When Ta2V4O9 (P-3c1) (temperature: 300, grain: 50) is calculated with Boltzmann equation in r²SCAN+U, the average phonon linewidth-to-frequency ratio at 300 K from the Boltzmann transport equation with r2SCAN+U is 1.51 % and the wave-like tunneling fraction of the lattice thermal conductivity at 300 K from the Boltzmann transport equation with r2SCAN+U is 3.29 %. When In$_{4}$S$_{3}$ (Pnnm, orthorhombic) (temperature: 300, bands: hse06, carriers: electrons, doping: 19) is calculated with strained cells' levels (r²SCAN, without spin-orbit coupling), the CBM deformation potential E$_{def}$ is 2.0 eV. When antifluorite Ir$_{2}$P is calculated with GGA-PBEsol, the G-modulus is 103 GPa and the Young's modulus E is 278 GPa. When InSb$_{2}$Se$_{4}$Cl (C2/m, monoclinic) is calculated with mBJ, the theoretical E$_{g}$^dir − E$_{g}$ (mBJ) is 0.13 eV.